{"formula": "low-density a-InGaZnO4 (ρ = 5.24 g/cm³)", "case": "In atom (bonded to 4 O; 3.73 Å from the defect) at an O vacancy holding one H (charge -1; as H on metal; the missing O was bonded to 2 In and 1 Zn; nearest metals In at 1.6 Å, In at 1.8 Å, Zn at 2.2 Å, Zn at 2.6 Å and In at 3.4 Å)", "xc": "r²SCAN", "remark": "such values missed their lab check, which had only other elements; a learned potential made the glass; metals trap two of the electrons, and in HSE06 such forms are almost never as stable as charge +1", "¹¹⁵In quadrupole coupling C_Q (eQV_zz/h) [MHz]": 267, "electric field gradient asymmetry parameter": 0.70}